DFT results

When WMoIr2Co4 [Amm2] (-1% biaxial strain in the (001) plane) is calculated with MACE-MPA-0 (machine-learned potential), the energy relative to the unstrained cell is 4.759 meV/atom and the mean in-plane stress, positive in tension is -6.083 GPa.
We ran DFT-PBEsol on rorisite (CaFCl) [P4/nmm, no. 129] (+2.4% biaxial strain in (001), no Poisson relaxation) and found that its energy relative to the unstrained cell is 8.000 meV/atom and its mean in-plane stress, positive in tension is 3.019 GPa.
When Cd<sub>2</sub>Hg<sub>2</sub>ZnSe<sub>5</sub> [I-4m2, no. 119] (uniaxially strained by -1% along [001]) is calculated with PET-OMAD-S (machine-learned potential), the energy relative to the unstrained cell is 0.223 meV/atom and the uniaxial stress, positive in tension is -0.258 GPa.
We ran DFT-PBEsol on Lu<sub>2</sub>C<sub>2</sub>N<sub>4</sub>O [C2/c, no. 15] (-1.5% equibiaxial strain in (001)) and found that its energy relative to the unstrained cell is 4.341 meV/atom and its mean in-plane stress, positive in tension is -3.761 GPa.
We ran vdW-DF3-opt1 on Ni2GeS4 [Fd-3m] (+3% biaxial strain in the (001) plane) (remark: doubtful) and found that its energy relative to the unstrained cell is 5.397 meV/atom.
When In<sub>7</sub>Te [Fm-3m, no. 225] (uniaxially strained by -1.6% along [111]) is calculated with DFT-HSE06, the energy relative to the unstrained cell is 0.452 meV/atom and the uniaxial stress, positive in tension is -0.529 GPa.
We ran DFT-PBEsol on cubic Na3AuTe2 [I4_132] (+2.4% uniaxial strain along [111]) and found that its energy relative to the unstrained cell is 0.973 meV/atom and its uniaxial stress, positive in tension is 0.519 GPa.
We ran MACE-MPA-0 (machine-learned potential) on orthorhombic CaRhSe3 [Cmcm] (+2% biaxial strain in the (001) plane, other dimensions held) and found that its energy relative to the unstrained cell is 7.071 meV/atom and its mean in-plane stress, positive in tension is 2.533 GPa.
We ran PET-OMat-S (machine-learned potential) on Pt<sub>6</sub>AgAu [P4/mmm, no. 123] (+3% biaxial strain in (001), no Poisson relaxation) and found that its energy relative to the unstrained cell is 34.56 meV/atom and its mean in-plane stress, positive in tension is 10.61 GPa.
When B20 RuGe [P213] (-0.75% uniaxial strain along [001]) is calculated with PET-OMat-S (machine-learned potential), the energy relative to the unstrained cell is 0.292 meV/atom and the uniaxial stress, positive in tension is -0.923 GPa.
When YLuCl<sub>2</sub>Br<sub>4</sub> [C2, no. 5] (+1.5% biaxial strain in (001), no Poisson relaxation) is calculated with r2SCAN+D3(BJ), the energy relative to the unstrained cell is 1.572 meV/atom and the mean in-plane stress, positive in tension is 0.612 GPa.
We ran DFT-PBEsol on In<sub>6</sub>GaAs<sub>6</sub>Sb [R3m, no. 160] (+3.6% equibiaxial strain in (0001)) and found that its energy relative to the unstrained cell is 23.27 meV/atom and its mean in-plane stress, positive in tension is 3.472 GPa.
We ran DFT-r2SCAN on Ca<sub>2</sub>HfTiO<sub>6</sub> [I4/m, no. 87] (uniaxially strained by +1.6% along [100]) and found that its energy relative to the unstrained cell is 2.001 meV/atom and its uniaxial stress, positive in tension is 3.547 GPa.
We ran PET-OMat-S (machine-learned potential) on SrAuIn [Pnma, no. 62] (+1.5% equibiaxial strain in (001)) and found that its energy relative to the unstrained cell is 1.636 meV/atom and its mean in-plane stress, positive in tension is 0.558 GPa.
We ran PET-OMat-S (machine-learned potential) on Zr<sub>4</sub>Ti<sub>4</sub>CuAg<sub>3</sub> [Cm, no. 8] (+3% equibiaxial strain in (010)) and found that its energy relative to the unstrained cell is 11.61 meV/atom and its mean in-plane stress, positive in tension is 3.271 GPa.
When SrZn<sub>3</sub>Ga [I4mm, no. 107] (-0.75% equibiaxial strain in (110)) is calculated with PET-OMAD-S (machine-learned potential), the energy relative to the unstrained cell is 0.644 meV/atom and the mean in-plane stress, positive in tension is -0.684 GPa.